Compound; System; Functional; Remark; Number of contacts per unit area between film N and electrode Co atoms [per nm²]; Minimum N(film)–Co(electrode) interatomic distance d_min [Å]; Average N–Co contact length (N in the film, Co in the electrode) [Å]; Number of contacts per unit area between film Al and electrode Co atoms [per nm²]; Minimum Al(film)–Co(electrode) interatomic distance d_min [Å]; Average Al–Co contact length (Al in the film, Co in the electrode) [Å]
CoAl/Al0.67Sc0.33N/CoAl stack in short circuit ((0001)-oriented wurtzite film, Co-terminated (001) electrodes); 8 cation planes thick, ordered alloy with zigzag chains of the rarer cation, CsCl-type CoAl strained to fit the film, abrupt single-domain model, at the interface that the polarization points away from; r²SCAN+rVV10; not checked against measurements; 12.1; 1.84; 1.95; 12.1; 2.51; 2.77